Calculated properties

| formula | symmetry | case | method | result |
|---|---|---|---|---|
| TiAcGe3 | P63/mmc, no. 194 | (10-12) surface | r2SCAN meta-GGA | work function 3.81 eV |
| CrIn3O6 | R-3, no. 148 | - | r2SCAN meta-GGA | bulk modulus 179 GPa |
| La2BaTe4 | Pnma, no. 62 | - | r2SCAN meta-GGA | density 5.72 g/cm³; energy above competing phases 2 meV/atom; cohesive energy 4.66 eV/atom |
| TiCu4Te4 | I-42m, no. 121 | - | r2SCAN meta-GGA | formation energy -0.35 eV per atom |